Simulation summary

zinc-blende GaP (F-43m), Cr on Ga's site, charge -2, spin 5/2, about Td symmetry, nucleus: Ga with 4 P at 2.31 to 2.38 Å, 3.83 Å from the atom with the most spin, mean of 12 alike / PBEsol on HSE06 geometries / net spin on the atom (in its Voronoi cell): 0.031 electrons
bare m-HfO₂(001) surface, O atom (bonded to Ru) of intact adsorbed RuO4, coverage 0.95 per nm² / r2SCAN ΔSCF on r2SCAN+rVV10 geometries (remark: its lab check passed, but had no case like this; the surface is metastable, as it has a lower form; a bond of the surface opens) / initial-state part of the O 1s shift (relative to the substrate's own line): 2.70 eV
gas-phase silylation Ti(N(CH3)2)2Cl2 + Si2H6 → Ti(N(CH3)2)(SiH3)Cl2 + SiH3N(CH3)2 / transition-state theory with Eckart tunneling on PW6B95-D3(BJ)//ωB97X-D3(BJ) (remark: not checked against measurements) / log10 of the rate constant in cm³ molecule⁻¹ s⁻¹ (100 °C, high-pressure limit): -29.2 / log10 of the rate constant in cm³ molecule⁻¹ s⁻¹ (200 °C, high-pressure limit): -26.5 / log10 of the rate constant in cm³ molecule⁻¹ s⁻¹ (300 °C, high-pressure limit): -24.7 / log10 of the rate constant in cm³ molecule⁻¹ s⁻¹ (400 °C, high-pressure limit): -23.4
H-elimination step cyclo[CH(O)CHCHCH₂CHCH]* → cyclo[CH(O)CHCHCHCHCH]* + H* on an Rh(100) slab / optB88-vdW//rev-vdW-DF2 (remark: the same calculation in rev-vdW-DF2 missed its lab check) / activation barrier from the adsorbed reactant: 0.56 eV
amorphous Ga-Zn mixed oxide with a molar Ga-to-Zn ratio of 1:1, mean spectrum of 8 random O atoms, defect-free, quenched sample 8, 1 eV broadening, energy scale calibrated to ZnO's measured peak / r2SCAN with half a core hole (remark: not checked against measurements; a learned potential made the glass) / peak cross-section of the O K-edge absorption (the only peak): 1.23 Mb
initially bare Cu(110), then modified (added Cl: 16.7 per nm²), recoil ejection of Cl from the surface, kick along the outward normal to the Cl atom, which has 2 Cl-Cu bonds to the surface and lies 2.61 Å below the highest atom, 0.72 nm² cell at 0 K, one trajectory after a recoil of 5.866 eV / r2SCAN molecular dynamics / magnetic moment within the Cl's atomic spheres (at 77.76 fs): 0.00 μB / magnetic moment within the Cl's atomic spheres (at 91.66 fs): 0.00 μB / magnetic moment within the Cl's atomic spheres (at 110.13 fs): 0.35 μB / magnetic moment within the Cl's atomic spheres (at 130.1 fs): 0.41 μB / magnetic moment within the Cl's atomic spheres (at 147.74 fs): 0.41 μB
gas-phase dissociative ionization e⁻ + IrCp(N2) → Ir(N2)⁺ + Cp + 2 e⁻ / CCSD(T)//ωB97X-D3(BJ) (remark: not checked against measurements; a large triples correction) / thermochemical threshold energy at 0 K: 11.87 eV
alpha-Al₂O₃ (#167), lanthanum-on-aluminum substitution adjacent to a calcium-on-aluminum substitution, in its lowest form at each charge / DD-r2SCAN (remark: not checked against measurements) / transition level above valence band (0/-1): 2.52 eV / pressure coefficient of the transition level's height above the valence band (0/-1): 6 meV/GPa / pressure coefficient of the transition level's depth below the conduction band (0/-1): 44 meV/GPa
wurtzite ZnO, vacant zinc site adjacent to a sulfur-on-oxygen substitution, in its lowest form at each charge / DD-r2SCAN (remark: not checked against measurements) / relaxation volume (charge -2, Fermi level at the valence band top): 7.1 Å³ / relaxation volume (charge -2, Fermi level at the conduction band bottom): 2.2 Å³ / slope of the formation energy with tensile biaxial strain in the (001) plane (charge -2, Fermi level at the valence band top): -74 meV/% / slope of the formation energy with tensile strain under uniaxial stress along [100] (charge -2, Fermi level at the valence band top, minimum over orientations): -21 meV/% / slope of the formation energy with tensile strain under uniaxial stress along [100] (charge -2, Fermi level at the valence band top, maximum over orientations): -20 meV/%
silylation channel of the gas-phase MoF₅ + SiHCl₃ reaction leading to Mo(SiCl₃)F₄ + HF / r2SCAN-D4//ωB97X-D3(BJ) (ωB97X-V for some structures) (remark: not checked against measurements) / activation enthalpy at 298 K (from separated reactants, doublet path): 129.2 kJ/mol
a free-standing (001) film of 6 cation layers cut from antipolar orthorhombic (Pbca) ZrO2, indexed on a 10.1 × 5.3 × 5.1 Å cell, bare, doped with 1 Ti for Zr per 53 Å² cell, dopants in the outermost cation layer / r2SCAN+rVV10 (remark: not checked against measurements; the k-mesh can miss a band edge) / ionisation energy (face near the dopants): 7.15 eV / ionisation energy (far face): 6.96 eV / electron affinity (face near the dopants): 3.76 eV / electron affinity (far face): 3.57 eV / calculated band gap (counting any surface states): 3.4 eV
AlN (P63mc) at a doping level of 1.3×10²¹ cm⁻³ (2.78% substitution of N by P), periodic array of neutral dopants, at the undoped r2SCAN lattice, no spin-orbit coupling / LAK on r2SCAN geometries (remark: not checked against measurements) / shift of the conduction band edge on doping (aligned at the host's cores): -0.003 eV / spectral weight kept by the conduction band edge: 91 % / share of the conduction band edge on P: 0.7 %
Cu₆Sn₅ (#15), η′-phase structure, axes b < c < a, β = 98°, in shear on (110) along [1-10], other stresses relaxed / DFT-r2SCAN (remark: this method missed its lab check; earlier instabilities weren't tested) / ideal shear strength (first peak of the true stress): 5.52 GPa
HfZrO4 (Pc), Ta on Hf's site next to a vacancy of O, polar orthorhombic phase, Hf and Zr in alternate (001) planes, charge -3, on the O site with 2 Zr at 2.04 to 2.16 Å and 1 Hf at 2.13 Å, atom: O with 1 Ta at 2.07 Å, 1 Zr at 2.08 Å and 1 Hf at 2.11 Å, 2.1 Å from the defect / HSE06 ΔSCF on r2SCAN geometries (remark: such values missed their lab check) / core-level O 1s binding-energy shift (relative to the same site in the perfect crystal): -0.65 eV / core-level O 1s binding-energy shift (relative to the mean over O's sites in the perfect crystal): -0.89 eV
Al(CH₃)₂Cl* + NiCl₂* → Al(CH₃)₂Cl₂* + NiCl* on NiAl(110) (Al/Ni termination) / r2SCAN+rVV10//rev-vdW-DF2 (remark: the same calculation in rev-vdW-DF2 missed its lab check; further bonds break past the saddle) / activation barrier from the separately adsorbed reactants: 0.35 eV
hydroxylated hexagonal La₂O₃(0001) surface with 10.0 OH/nm², reaction O-H* + O-Zr(NEtMe)3* → (O)2Zr(NEtMe)2* + HNEtMe (later ligand exchange; following O-H* + Zr(NEtMe)4 → O-Zr(NEtMe)3* + HNEtMe; the grafted Zr is bonded to one O and one OH of the surface), 1.20 nm² cell / ωB97M-V//r2SCAN+rVV10 (remark: r2SCAN+rVV10 missed its lab check on barriers) / activation barrier: 0.28 eV / reverse barrier (from the adsorbed products): 0.87 eV / overall barrier (largest rise from any state to a later one, desorption included): 0.95 eV